Computed values

K₁₆OsS₄₀Ti₁₅ [P1, No. 1] by r²SCANh => E_form -1.5 eV atom⁻¹
Ba₅O₅₄PtTi₂₄ [Pmm2, No. 25] by r²SCAN => E_form -3.3 eV atom⁻¹
Ho2Sc3Se6 [C2/m] by r²SCAN => E_form -2.0 eV atom⁻¹
F₄Pb₂SeZn [Pmn2₁, No. 31] by r²SCAN => E_form -2.1 eV atom⁻¹
N₂TaTl [Pbca, No. 61], non-spin-polarized by r²SCAN => E_form -0.7 eV atom⁻¹
AuCsCu₅P₂ [P4/mmm, No. 123] by r²SCAN => E_form -0.2 eV atom⁻¹
TaB [I41/amd] by r²SCAN => E_form -0.9 eV atom⁻¹
Ba2La3As3S2 [I4/mmm] by r²SCAN+rVV10 => E_form -2.0 eV atom⁻¹
LiAl2TaW2N6 [Cmc21] by r²SCAN => E_form -1.0 eV atom⁻¹
MoPo₂ [P6₃/mmc, No. 194] by r²SCAN+rVV10 => E_form 0.0 eV atom⁻¹
K3WAsSe3 [Pnma] by r²SCANh => E_form -0.9 eV atom⁻¹
CaMgO₁₂Pb₂Te₂ [Cmm2, No. 35] by r²SCAN+rVV10 => E_form -1.6 eV atom⁻¹